Q: What does r2SCAN molecular dynamics give for the recoil ejection of ZrF from the surface of initially bare monoclinic ZrO2(-111), then modified (O replaced by 2 F: 10.5 per nm²) (kick along the outward normal to the group ZrF as a whole with ligands that it shared with its neighbours, which has 3 Zr-O, 4 Zr-F and 1 F-Zr bonds to the surface and whose Zr lies 4.33 Å below the highest atom, 1.33 nm² cell at 0 K, one trajectory after a recoil of 19.78 eV, the departing fragment being the kicked atoms with any ligands that hung on them, less any that have broken away) (remark: may be off, as the trajectory didn't conserve energy well)?
A: The magnetic moment within the departing fragment's atomic spheres (at 84.69 fs) is 0.00 μB, the magnetic moment within the departing fragment's atomic spheres (at 101.42 fs) is 0.00 μB, the magnetic moment within the departing fragment's atomic spheres (at 123.56 fs) is 0.00 μB, the magnetic moment within the departing fragment's atomic spheres (at 160.08 fs) is 0.00 μB, the magnetic moment within the departing fragment's atomic spheres (at 193.18 fs) is 0.00 μB and the magnetic moment within the departing fragment's atomic spheres (at 231.7 fs) is 0.00 μB.

Q: What does r2SCAN molecular dynamics give for the recoil ejection of SO from the surface of single-layer MoS<sub>2</sub> loaded with 8.6 nm⁻² of added O (3.075 eV recoil of SO as a whole along the outward surface normal, 2 S-O bonds to the surface, S 3.25 Å below the highest atom, 1.40 nm² cell, 0 K, single trajectory, departing fragment = kicked atoms plus any ligands still attached, minus any atoms that broke away) (remark: may be off, as the trajectory didn't conserve energy well)?
A: The magnetic moment within the departing fragment's atomic spheres (at 146.37 fs) is 0.05 μB, the magnetic moment within the departing fragment's atomic spheres (at 179.37 fs) is 0.02 μB, the magnetic moment within the departing fragment's atomic spheres (at 215.36 fs) is 0.01 μB, the magnetic moment within the departing fragment's atomic spheres (at 263.36 fs) is 0.00 μB, the magnetic moment within the departing fragment's atomic spheres (at 314.36 fs) is 0.00 μB and the magnetic moment within the departing fragment's atomic spheres (at 377.36 fs) is 0.00 μB.

Task: estimate the r2SCAN molecular dynamics result for the recoil ejection of HfCl from the surface of originally bare monoclinic HfO<sub>2</sub>(-111) on which O has been replaced by 2 Cl at 0.8 per nm² (one trajectory at a recoil energy of 19.6 eV, collective outward-normal kick to HfCl including bridging ligands, 5 Hf-O, 1 Hf-Cl and 1 Cl-Hf surface bonds, Hf 1.77 Å below the highest atom, 1.31 nm² cell, 0 K, departing species defined as the kicked atoms and any ligands hanging on them, excluding any that split off) (remark: may be off, as the trajectory didn't conserve energy well).
Answer: magnetic moment within the departing fragment's atomic spheres (at 150.36 fs) 0.00 μB, magnetic moment within the departing fragment's atomic spheres (at 199.95 fs) 0.00 μB, magnetic moment within the departing fragment's atomic spheres (at 243.04 fs) 0.00 μB, magnetic moment within the departing fragment's atomic spheres (at 290.26 fs) 0.00 μB and magnetic moment within the departing fragment's atomic spheres (at 348.41 fs) 0.00 μB

Task: estimate the r2SCAN molecular dynamics result for the recoil ejection of Zn from the surface of hydroxylated wurtzite ZnO(0001), with 5.6 bridging OH per nm² (kick along the outward normal to the Zn atom, which has 4 Zn-O bonds to the surface and lies 2.37 Å below the highest atom, 1.08 nm² cell at 0 K, one trajectory after a recoil of 12.24 eV, the departing fragment being the kicked atoms with any ligands that hung on them, less any that have broken away).
Answer: magnetic moment within the departing fragment's atomic spheres (at 8.8 fs) 0.00 μB, magnetic moment within the departing fragment's atomic spheres (at 17.8 fs) 0.00 μB, magnetic moment within the departing fragment's atomic spheres (at 28.23 fs) 0.00 μB, magnetic moment within the departing fragment's atomic spheres (at 41.73 fs) 0.14 μB, magnetic moment within the departing fragment's atomic spheres (at 56.73 fs) 0.24 μB and magnetic moment within the departing fragment's atomic spheres (at 73.23 fs) 0.28 μB

Task: estimate the r2SCAN molecular dynamics result for the recoil ejection of Si from the surface of reconstructed β-Si<sub>3</sub>N<sub>4</sub>(0001) surface, free of adsorbates (kick along the outward normal to the Si atom, which has 3 Si-N bonds to the surface and lies 0.66 Å below the highest atom, 1.50 nm² cell at 0 K, one trajectory after a recoil of 17.81 eV, the departing fragment being the kicked atoms with any ligands that hung on them, less any that have broken away).
Answer: magnetic moment within the departing fragment's atomic spheres (at 4.96 fs) 0.00 μB, magnetic moment within the departing fragment's atomic spheres (at 10.27 fs) 0.22 μB, magnetic moment within the departing fragment's atomic spheres (at 14.92 fs) 0.00 μB, magnetic moment within the departing fragment's atomic spheres (at 20.92 fs) 0.03 μB, magnetic moment within the departing fragment's atomic spheres (at 27.77 fs) 0.10 μB and magnetic moment within the departing fragment's atomic spheres (at 34.46 fs) 0.22 μB

Q: What does r2SCAN molecular dynamics give for the recoil ejection of InF from the surface of initially bare amorphous InGaZnO4, then modified (O replaced by 2 F: 7.7 per nm²) (kick along the outward normal to the group InF as a whole with ligands that it shared with its neighbours, which has 2 In-O, 3 In-F and 1 F-Zn bonds to the surface and whose In lies 1.78 Å below the highest atom, 1.16 nm² cell at 0 K, one trajectory after a recoil of 9.486 eV, the departing fragment being the kicked atoms with any ligands that hung on them, less any that have broken away) (remark: may be off, as the trajectory didn't conserve energy well; a learned potential made the glass)?
A: The magnetic moment within the departing fragment's atomic spheres (at 15.22 fs) is 0.00 μB, the magnetic moment within the departing fragment's atomic spheres (at 31.8 fs) is 0.00 μB, the magnetic moment within the departing fragment's atomic spheres (at 48.55 fs) is 0.00 μB, the magnetic moment within the departing fragment's atomic spheres (at 66.69 fs) is 0.00 μB, the magnetic moment within the departing fragment's atomic spheres (at 90.94 fs) is 0.00 μB and the magnetic moment within the departing fragment's atomic spheres (at 121.6 fs) is 0.00 μB.

Q: What does r2SCAN molecular dynamics give for the recoil ejection of Br from the surface of initially clean Al(110) surface with Br at a coverage of 1.1 × 10¹⁴ cm⁻² (kick along the outward normal to the Br atom, which has 1 Br-Al bond to the surface and is outermost, 0.90 nm² cell at 0 K, one trajectory after a recoil of 3.392 eV, the departing fragment being the kicked atoms with any ligands that hung on them, less any that have broken away)?
A: The magnetic moment within the departing fragment's atomic spheres (at 21.43 fs) is 0.00 μB, the magnetic moment within the departing fragment's atomic spheres (at 40.32 fs) is 0.00 μB, the magnetic moment within the departing fragment's atomic spheres (at 67.59 fs) is 0.00 μB, the magnetic moment within the departing fragment's atomic spheres (at 121.31 fs) is 0.00 μB, the magnetic moment within the departing fragment's atomic spheres (at 156.3 fs) is 0.00 μB and the magnetic moment within the departing fragment's atomic spheres (at 210.84 fs) is 0.00 μB.